First-principles data

an extra Co atom in amorphous MgAl2O4, charge +1, mean over cells by DD-PBE0 on r2SCAN geometries (remark: not checked against measurements; a learned potential made the glass) -> effective migration barrier over 10 Å, measured from the lowest site 1.68 eV
Nb in place of one Ni atom 0.2 Å below the Al/Ni-terminated NiAl(110) surface by rev-vdW-DF2 (remark: this method missed its lab check on pure metals) -> E_f(Nb_Ni) vs. solid Nb and FM bulk Ni 1.77 eV, energy change on moving the impurity to this site from an equivalent site 4.2 Å below the surface -0.52 eV
single Rh_Si substitution 5.1 Å below the Si-terminated (021) surface of C49-TiSi2, axes a < c < b by r2SCAN+rVV10 on rescaled rev-vdW-DF2 geometries (remark: the same calculation in rev-vdW-DF2 missed its lab check on pure metals; the real surface would probably be partly covered by its own adatoms) -> substitution energy of Rh for Si relative to bulk Rh and bulk Si 0.04 eV
clean monoclinic ZrO2(-111) slab, C atom (in C2H5; bonded to 3 H and C, and to Zr of the surface) of the adsorbed product of the step ZnEt* → Zn* + Et* (earlier: ZnEt2 dissociates at its bond to Et), coverage 0.75 per nm² by HSE06 ΔSCF on r2SCAN+rVV10 geometries (remark: its lab check passed, but had no case like this; the product may have lower forms) -> C 1s core-level binding energy (CLBE, from the surface's pre-adsorption vacuum level, aligned to one measured peak) 289.56 eV
amorphous SiO2 surface with a free OH density of 1.4 nm⁻², one impact of a neutral 25 eV Kr atom, incident along the normal, aimed at a point 0.1 Å from the highest Si atom, on a line that passes 1.28 Å from O at the top and 1.96 Å from H 0.1 Å above the top, slab at 0 K, at the moment of the greatest force on the projectile by r2SCAN molecular dynamics (remark: one trajectory, not a mean; a learned potential made the glass) -> instantaneous force on the projectile 26.3 eV/Å, separation between the projectile and its nearest Si neighbour 1.77 Å, depth of the incident particle beneath the highest host atom (negative when above) -0.58 Å
Ta (space group Im-3m, #229), F on an interstitial site at the 1/2⟨111⟩ dislocation of screw character, Burgers vector 1/2⟨111⟩, line along ⟨111⟩, one defect per 8.5 Å of line by RPBE on PBEsol geometries (remark: the same calculation in r2SCAN missed its lab check) -> segregation energy to the dislocation, sign chosen so that positive means attraction 0.18 eV
bare, unpassivated NiSi(010) (space group No. 62, Pnma setting, b shortest), surface Si atom (bonded to 4 Ni, and to F of the adsorbate; 0.1 Å below the adsorbate-free surface's top heavy atom) beside intact adsorbed TaF5, coverage 0.89 per nm² by r2SCAN on r2SCAN+rVV10 geometries (remark: the thin slab distorts; the surface is metastable, as it has a lower form; partly dissociated, with a bond stretched by over 18%; at best metastable, as a reacted form is lower) -> net Bader charge of the silicon atom in the ground state 0.98 e, Q_Bader of Si (final state, incl. core-hole charge) 0.33 e
a 2-atom Pd cluster on bare β-Si3N4(0001), lowest form found, unreacted with the surface by HSE06+D3(BJ)//r2SCAN+rVV10 (remark: the same calculation in r2SCAN+rVV10 missed its lab check; the surface is metastable, as it has a lower form) -> binding energy per atom relative to isolated adatoms (positive = bound) 0.06 eV, reaction energy for cluster(N) → cluster(N−1) + isolated adatom, all adsorbed 0.13 eV, Eb/n relative to isolated gas-phase atoms (positive = bound) 3.82 eV
Ir(111) (clean surface), C atom (in C5H7O2; bonded to H and 2 C, and to Ir of the surface) of the adsorbed product of the step Cu(acac)2 → Cu(acac)* + acac*, coverage 0.98 per nm² by r2SCAN ΔSCF on r2SCAN+rVV10 geometries (remark: not checked against measurements; the product may have lower forms) -> shift in C 1s core ionisation energy (binding energy plus adsorbate-free surface work function) relative to carbon attached to 4 H in CH4 gas -1.08 eV, C 1s binding-energy shift excluding final-state relaxation, with the pre-adsorption surface work function added (reference: C bonded to 4 H in gas-phase CH4) 2.80 eV, final-state (FS) term of the C 1s CLS (ref. C bound to 4 H in CH4 gas, adsorbate-free surface WF added) -3.88 eV
interstitial H near the Al2O3/Si(001) interface, 0.5 Å into the amorphous Al2O3 from interface 1, the upper (001) face of Si against Al2O3, bonded to 1 O at charge +1, bonded to 1 Al at charge -1 by TASK (remark: one site in one model; its rebonding leaves an atom further out short of a bond; its depth differs with its charge; the same calculation in HSE06 missed its lab check) -> effective correlation energy U_eff at charge state 0 0.39 eV
initially bare Mo(100), after adsorbing 2.5 H per nm², 0.79 nm² cell by r2SCAN+rVV10 (remark: r2SCAN+rVV10's magnetism here may be an artefact) -> N_broken (back bonds, per cell) 0
Bi2Se3/α-In2Se3 heterostructure (monolayer on polar monolayer), 1×1 on 1×1 cells, the polar layer strained to fit, the polar layer's dipole towards Bi2Se3, which lies on its fourfold side by r2SCAN+rVV10 (remark: not checked against measurements) -> ΔV (vacuum above minus vacuum below) 1.294 V
subsurface sulfur occupying an interstitial position in Ru(10-11), 1.5 S atoms/nm², most stable site 2.15 to 4.3 Å deep by rev-vdW-DF2 (remark: a host atom moved far off its site) -> height of S relative to the top atomic plane of the clean surface -3.01 Å, shortest S–Ru distance 2.21 Å, Bader net atomic charge Q(S) -0.45 e
ordered In0.5Al0.5P (space group P-4m2, #115), Ge_In by HSE06 hybrid DFT (remark: a lower state may be missing; this method missed its lab check on levels) -> full width at half maximum of the emission band at 300 K for hole capture at charge 0 0.28 eV
rearranged form of fluorinated wurtzite ZnO(10-10), with F, recoil ejection of O from the surface, kick along the outward normal to the O atom, which has 3 O-Zn bonds to the surface and lies 1.73 Å below the highest atom, 1.34 nm² cell at 0 K, one trajectory after a recoil of 7.284 eV by r2SCAN molecular dynamics -> restoring force on O at 91 fs 0.11 eV/Å
acid dissociation [Ca(NO3)(H2O)6]⁺ ⇌ [Ca(NO3)(OH)(H2O)5] + H⁺ in water, ligand, in any protonation state: nitrate by r2SCAN-D4/SMD//B3LYP-D4 with no outer waters and a literature proton hydration energy (remark: the same calculation in ωB97M-V/SMD missed its lab check; the method's mean absolute error on like measurements is 4.0 log units) -> −log Ka at 25 °C 16.6
Ge, Pt_Ge, at the measured lattice, charge -1, spin 1/2, about Cs symmetry by r2SCAN on HSE06 geometries (remark: sensitive to the k-mesh) -> sum of Ge atomic spin populations 0.76 electrons, sum of Pt atomic spin populations 0.24 electrons
N2H4* decomposition to 2 NH2* on the (111) surface of rhodium already carrying 1.3 cyclopentadienyl (Cp) groups per square nanometer, 1.57 nm² cell by rev-vdW-DF2 (remark: not checked against measurements) -> ΔEr (each adsorbed species calculated separately) -1.39 eV
Br-substituted hydroxylated α-Al2O3(0001), initially 15.3 bridging OH per nm², with 10.2 per nm² of them replaced by Br, reaction OH(surface) + 1/2 Br2(g) → Br(surface) + 1/2 O2(g) + 1/2 H2(g), 1.37 nm² cell by r2SCAN+rVV10 (remark: not checked against measurements; a rebuilt layer, which a real surface needn't reach) -> average reaction energy from zero to this coverage 2.45 eV
interstitial H in amorphous In-Ge oxide (In:Ge = 5:1), charge +1, as a hydroxyl whose O is bonded to In at 2.18 Å, In at 2.25 Å, In at 2.32 Å, with the next O 1.93 Å from H by r2SCAN meta-GGA (remark: a learned potential made the glass; this method's wavenumbers just missed their lab check) -> harmonic O-H stretching frequency 3663 cm^-1, O–H bond length 0.970 Å, Bader atomic charge of H 0.61 e
wurtzite GaN (space group P63mc), Pt on Ga's site, charge +2, spin 1/2, about Cs symmetry, nucleus: Ga with 4 N at 1.93 to 2.02 Å, 3.27 Å from the atom with the most spin, mean of 2 alike by HSE06 hybrid DFT (remark: the isotropic part lacks core polarization) -> isotropic hf interaction constant a of ⁶⁹Ga 10.9 MHz, ⁶⁹Ga anisotropic hyperfine parameter b (A∥ = a + 2b) 2.55 MHz
amorphous In-Ga-Zn oxide (In:Ga:Zn = 2:1:3), O atom (bonded to 1 Ga and 3 Zn; 3.88 Å from the defect) at interstitial H (charge -1; as a hydroxyl; nearest metals Zn at 2.4 Å, Zn at 2.5 Å, Ga at 2.5 Å, In at 2.8 Å and Ga at 3.0 Å) by r2SCAN meta-GGA (remark: such values missed their lab check; a learned potential made the glass; metals trap two of the electrons, and in HSE06 such forms are almost never as stable as charge +1; includes a lasting rearrangement of the glass) -> ¹⁷O quadrupolar coupling constant C_Q -1.97 MHz, quadrupolar asymmetry parameter ηQ 0.29
ordered Mg0.5Zn0.5O (space group Pmc21, #26), W_Mg, an ordered alloy by DD-RSH-CAM (remark: spin-orbit coupling matters here, and is left out; less sure for a partly filled d or f shell; the host's gap may be too wide) -> (4+/3+) defect level above the top of the valence band 2.38 eV, (4+/3+) defect level below the bottom of the conduction band 3.35 eV, (3+/2+) defect level above the top of the valence band 2.97 eV, (3+/2+) defect level below the bottom of the conduction band 2.76 eV, (2+/1+) defect level above the top of the valence band 4.88 eV, (2+/1+) defect level below the bottom of the conduction band 0.85 eV
Si(110), with one H on each top Si atom, etch step OH(g) → OH (on the site's own Si and its neighbour Si), with the surface's Si-Si parted (the first reaction of OH• near the Si-Si back bond of (*Si)(*SiH)2Si(OH)), 1.25 nm² cell by transition-state theory on HSE06-D3(BJ)//r2SCAN+rVV10 with a ωB97M-V cluster correction (remark: r2SCAN+rVV10 missed its lab check on barriers; a barrierless path may exist; a lower path may exist; another bond may react more easily; semilocal DFT tends to lower or remove radicals' barriers) -> log10 k_forward (s⁻¹) from the initial state, 25 °C 10.6, log10 k_forward (s⁻¹) from the initial state, 250 °C 11.4, log10 k_forward (s⁻¹) from the initial state, 600 °C 11.9